DFT results

1. NbTlOBr4 (space group C2): r2SCAN+rVV10 ρ 5.55 g/cc, energy relative to the most stable decomposition products -24 meV per atom, atomization energy per atom 3.97 eV atom⁻¹
2. Ni2MgTb2 (space group P4/mbm): DFT-r2SCAN ΔH_f -0.34 eV atom⁻¹
3. Ga2ReGe (space group P4_2nm): DFT-r2SCAN calculated band-gap energy 0.16 eV
4. LuGdLa2O6 (space group P2_1/c), O self-interstitial (O_i): DFT-r2SCAN interstitial oxygen binding energy -0.49 eV, ΔV on adding one O atom 9.7 Å³, M_tot(host cell + one O atom) − M_tot(host cell) 0.00 μ_B
5. 1.5 µm of AlSb, doped to 1e15 cm⁻³: VASP (PBE) V_(BR) 39.0 V, drift velocity of electrons at breakdown 0.608 10⁷ cm/s, field required for a hole-initiated impact ionization coefficient of 10⁴/cm 0.304 MV/cm
6. half-Heusler HfRhSb (space group F-43m): r2SCAN+D4 net magnetic moment μ 0.00 μB/atom
7. L10 NiMn: DFT-PBE ΔH_f -0.15 eV atom⁻¹
8. CuScO2 containing 10^20.7 Mg atoms/cm³, grown at 1100 °C, anion richness 0.75 (0 = anion-poor, 1 = anion-rich) and copper share 1: HSE06 defect energies in mass-action equilibrium decimal logarithm of the hole number density per cubic centimetre 20.03, log10 of the solubility limit in cm⁻³ 20.21, dopant supersaturation 0.250 eV
9. In2Pt (space group I4/mcm), (211) face: DFT-PBE vacuum work function 4.03 eV
10. NV⁻ in 3C-SiC with side Sn and back Sn+Sn at (+1.3, +1.3, 0)% strain: our DFT code (PBE, 216 sites) D 970.1 MHz, transverse ZFS E 61.3 MHz
11. Ir8Lu7La (space group P4/mmm), (001) face, another cut: DFT-r2SCAN γ_surf 2.18 J/m²
12. Pt2CsGe2 (space group I4/mmm): DFT-PBE ΔH_f -0.31 eV atom⁻¹
13. Rh11Nb (space group P-62m): DFT-PBE net magnetic moment μ 0.00 μB/atom
14. BeHgO2 (space group P4_2/mmc): r2SCAN+rVV10 net magnetic moment μ 0.00 μB/atom
15. TiAlB4 (space group P6/mmm): DFT-r2SCAN volume per atom 8.5 Å³ per atom
16. H3CO–Si–Si–Br dimer with O inserted into the dimer bond (+1.5% applied strain): VASP (PBE, half hole) oxygen 1s binding-energy shift ΔE_B -0.36 eV, ΔBE(Si 2p, right atom) 1.52 eV